We ran r2SCAN on orthorhombic Sc3IrSi3 [No. 62] and found that its ρλ along the worst axis is 40.2 ×10⁻¹⁶ Ω m². When tetragonal Hf3Ru2Cu [No. 123] is calculated with r2SCAN, the ρλ along the worst axis is 19.8 ×10⁻¹⁶ Ω m². When tetragonal Sr2MgRh2 [No. 127] is calculated with r2SCAN, the ρλ along the worst axis is 63.6 ×10⁻¹⁶ Ω m². We ran r2SCAN on orthorhombic V5Ir [No. 65] and found that its ρλ along the worst axis is 10.5 ×10⁻¹⁶ Ω m². We ran r2SCAN on tetragonal Ca2Ir5InSi2 [No. 127] and found that its ρλ along the worst axis is 35.7 ×10⁻¹⁶ Ω m². We ran r2SCAN on tetragonal Ti3Rh12Sn [No. 123] and found that its ρλ along the worst axis is 15.8 ×10⁻¹⁶ Ω m². We ran r2SCAN on orthorhombic Y5ScAu6 [No. 71] and found that its ρλ along the worst axis is 14.7 ×10⁻¹⁶ Ω m². We ran r2SCAN on Hf2RhAl3 [P63/mmc] and found that its ρλ along the worst axis is 27.4 ×10⁻¹⁶ Ω m² and its current spin polarisation P is -3 %. We ran r2SCAN on tetragonal Sr4HgTl3 [No. 139] and found that its ρλ along the worst axis is 18.5 ×10⁻¹⁶ Ω m². When tetragonal Nd5Tl3 [No. 140] is calculated with r2SCAN, the ρλ along the worst axis is 60.1 ×10⁻¹⁶ Ω m² and the current spin polarisation P is -20 %. We ran r2SCAN on tetragonal WPt8 [No. 139] and found that its ρλ along the worst axis is 9.19 ×10⁻¹⁶ Ω m². We ran r2SCAN on monoclinic Sr8Cu2Au [No. 12] and found that its ρλ along the worst axis is 39.5 ×10⁻¹⁶ Ω m². We ran r2SCAN on monoclinic Lu3Be2Si4 [No. 12] and found that its ρλ along the worst axis is 26.5 ×10⁻¹⁶ Ω m². We ran r2SCAN on hexagonal Sc6Sn2Si [No. 189] and found that its ρλ along the worst axis is 93.8 ×10⁻¹⁶ Ω m² and its current spin polarisation P is 77 %. When rhombohedral La2Pt7 [No. 166] is calculated with r2SCAN, the ρλ along the worst axis is 24.8 ×10⁻¹⁶ Ω m². We ran r2SCAN+U on YbU(BO3)2 [R-3] and found that its ρλ along the worst axis is 85.6 ×10⁻¹⁶ Ω m² and its current spin polarisation P is 100 %. When Tl3AmSe3 [P21/m] is calculated with r2SCAN+rVV10, the ρλ along the worst axis is 498 ×10⁻¹⁶ Ω m² and the current spin polarisation P is 100 %. We ran r2SCAN on tetragonal Ba2Ag5Zn3 [No. 115] and found that its ρλ along the worst axis is 30.8 ×10⁻¹⁶ Ω m². We ran r2SCAN on Ta6Mo5Ni [Immm] and found that its ρλ along the worst axis is 15.0 ×10⁻¹⁶ Ω m². When monoclinic FeIr2 [No. 12] is calculated with r2SCAN, the ρλ along the worst axis is 15.2 ×10⁻¹⁶ Ω m². When Sr2CaZn3Sn4 [P-4m2] is calculated with r2SCAN, the ρλ along the worst axis is 469 ×10⁻¹⁶ Ω m². When Ca3La2Sb3O14 [C2/m] is calculated with r2SCAN, the ρλ along the worst axis is 608 ×10⁻¹⁶ Ω m² and the current spin polarisation P is -100 %. We ran r2SCAN on CaRhPdAs2 [I-4m2] and found that its ρλ along the worst axis is 15.4 ×10⁻¹⁶ Ω m². When tetragonal FePd12Cu3 [No. 123] is calculated with r2SCAN, the ρλ along the worst axis is 10.2 ×10⁻¹⁶ Ω m² and the current spin polarisation P is 39 %.